Ti3O4 [I4/mmm], N atom occupying an O lattice site (4-fold site), 1 in 20 by r2SCAN -> density of states within about 0.4 eV of the Fermi level 0.331 states/eV per atom
SiP (silicon phosphide) [P-3m1], neutral missing P atom, 36-atom cell by rVV10 (remark: doubtful) -> net spin moment of the cell 0.332 μB, largest spin moment on one atom 0.029 μB
KZnSb [P63/mmc], (11-20) surface, 4.5 Å film by HSE06 -> theoretical band gap 1.95 eV
Y4IrAg3 [P4/mmm] by PET-OMat-S (machine-learned potential) -> shear modulus (Hill average) 20.78 GPa, Young's modulus (Hill average) 56.97 GPa, elastic constant C11 84.57 GPa, elastic constant C12 72.86 GPa, elastic constant C13 61.61 GPa, elastic constant C33 98.42 GPa
Sc4RhPt2Pd [R-3m], Ni atom occupying a Pt lattice site, 1 in 8 by PBEsol -> density of states within about 0.4 eV of the Fermi level 0.626 states/eV per atom
Zr2TiCu [P4/mmm], (110) surface, 6.5 Å film by MS-PBEl -> theoretical band gap 0.00 eV
cubic Laves phase NbCr2, Zr atom occupying a Nb lattice site, 1 in 8 by LDA -> density of states within about 0.4 eV of the Fermi level 1.065 states/eV per atom
Zr3C2O [C2/m], N atom occupying an O lattice site, 1 in 6 by HSE06 -> density of states within about 0.4 eV of the Fermi level 0.206 states/eV per atom
U3O8 [Cmmm] by PBEsol+U -> net moment 0.18 μB/atom
MoPd7 [I4/mmm], (100) face, 5.8 Å film by SevenNet-l3i5 (machine-learned potential) -> surface energy 1.33 J/m2
Ca3ZnN [Pm-3m] by LDA -> density of states within about 0.4 eV of the Fermi level 0.681 states/eV per atom
WRu12 [Im-3], Au atom occupying a Ru lattice site, 1 in 24 by PBEsol -> density of states within about 0.4 eV of the Fermi level 1.082 states/eV per atom
AgAlO2 (silver aluminate) [P6_3/mmc], (10-10) face, 7.5 Å film by HSE06 -> electron affinity 3.38 eV
AgAl3As2Te2 [P-4m2] by HSE06 -> hole mass (harmonic mean over directions) 0.661 m_e
MgMoO4 (magnesium molybdate) [C2/c] by rVV10 (remark: without LO-TO splitting) -> top optical phonon 887 cm-1
Cd2Hg2ZnSe5 [I-4m2], (100) surface, 8.5 Å film by PBEsol -> surface energy 0.28 J/m2
Cu5Si2S7 [P1], As substituting for Si, 1 in 4 by HSE06 -> substitution energy 1.77 eV
Ca3Pt7Zn2 [C2/m] by HSE06 -> density of states within about 0.4 eV of the Fermi level 0.384 states/eV per atom
Ga4Al2N5P [Cm], neutral missing Ga atom (site 3 of 4), 36-atom cell by AM05 -> theoretical gap between filled and empty levels 0.000 eV
Cu2In [Cmcm], (001) surface, 4.3 Å film by BEEF-vdW -> work function 4.57 eV
Sb2S2Te [R-3m], 2D sheet, 2 layers by HSE06+D3 -> theoretical band gap 1.42 eV
Ti7As2S2 [Imm2], Se substituting for S, 1 in 6 by rMS-RPBEl (remark: doubtful: it includes the strain energy of another functional's geometry) -> substitution energy 0.68 eV
AgInSeSO8 [Cm] by HSE06 (remark: doubtful) -> hole mass (harmonic mean over directions) 3.856 m_e
NbMo6 [R-3m] by r2SCAN -> density of states within about 0.2 eV of the Fermi level 0.488 states/eV per atom
wurtzite GaN [P63mc], Co substituting for Ga, 1 in 18 by PBEsol -> substitution energy 3.22 eV
Eu2PBr [R-3m], (11-20) face, 4.2 Å film by HSE06 -> largest spin moment on one atom 6.916 μB
Ag4TeO5 [I4/m], (001) face, 7.8 Å film by r2SCAN -> theoretical band gap 0.53 eV
WMoS3Se [Cm], 2D sheet, 2 layers by rVV10 -> cleavage energy 0.48 J/m2
Ba3Pd2Cu2 [C2/m] by PBEsol -> lowest optical phonon at the zone centre (negative if imaginary) 53.81 cm⁻¹
Y3PtPd2Sn3 [P31m], neutral Pt on the Pd site, 27-atom cell, from the pure elements by HSE06 (remark: doubtful: it includes the strain energy of another functional's geometry) -> defect formation energy -0.54 eV
NbAuAl [I4mm], neutral Al vacancy, 27-atom cell, from the pure elements by PET-MAD-S 1.6 (machine-learned potential) -> defect formation energy 1.80 eV
BaCu3O4 [Cmmm], Co substituting for Cu (site 2 of 2), 1 in 12 by r2SCAN -> net spin moment of the cell 5.994 μB, largest spin moment on one atom 2.330 μB